Calculated properties

We ran DFT-r2SCAN on cubic KAg₃S₂ (Fd-3m, cubic) and found that its nearest neighbours (Ag–S) is 2.45 Å and its nearest neighbours (K–S) is 3.21 Å.

We ran DFT-r2SCAN on monoclinic LaAgZn₁₁ (C2/m, monoclinic) and found that its nearest neighbours (Zn–Zn) is 2.56 Å, its nearest neighbours (Ag–Zn) is 2.58 Å and its nearest neighbours (La–Zn) is 3.22 Å.

We ran DFT-r2SCAN on monoclinic SrAgZn₁₁ (C2/m, monoclinic) and found that its nearest neighbours (Zn–Zn) is 2.57 Å, its nearest neighbours (Ag–Zn) is 2.59 Å and its nearest neighbours (Sr–Zn) is 3.24 Å.

When monoclinic CuMnRhO₆ (C2/c, monoclinic) is calculated with r²SCAN+U, the nearest neighbours (Mn–O) is 1.87 Å, the nearest neighbours (Rh–O) is 1.90 Å and the nearest neighbours (Cu–O) is 1.96 Å.